Calculated properties

Q: What does r2SCAN give for Ta41Sb8Se8 (space group P4/mmm) (remark: the magnetic order is undecided)?
A: The net moment is 0.00 μB/atom.

Task: estimate the r²SCAN+rVV10 result for TlInF4 (space group P21/m).
Answer: energy of formation -2.57 eV/atom

Q: What does DD-r²SCANH with spin-orbit coupling give for orthorhombic Cd₂HgSeS₂ (space group Cmc2₁, no. 36)?
A: The theoretical band gap is 1.61 eV.

Task: estimate the r2SCAN result for CoNi2 (space group R-3m).
Answer: density 9.23 g/cm³, energy above competing phases 27 meV/atom, cohesive energy 4.64 eV/atom and states at Fermi level 0.92 per eV per atom

Task: estimate the HSE06 result for trigonal Bi₂Ge₂S₅ (space group P3̄m1, no. 164).
Answer: theoretical least direct gap 1.02 eV and theoretical band gap with spin-orbit coupling 0.61 eV

Task: estimate the r²SCAN+U result for monoclinic TiO₂ (space group C2/m, no. 12).
Answer: theoretical band gap 2.79 eV
In experiments on TiO2 (phase not stated), the band gap is 3.22 eV.

Q: What does r2SCAN give for rhombohedral AlScAc₂O₆ (space group R3̄, no. 148)?
A: The density is 8.21 g/cm³, the energy above competing phases is 3 meV/atom and the cohesive energy is 6.87 eV/atom.

Q: What does r2SCAN give for the (101̄0) facet of hexagonal BeRu₃ (space group P6₃/mmc, no. 194)?
A: The surface energy is 2.30 J/m2.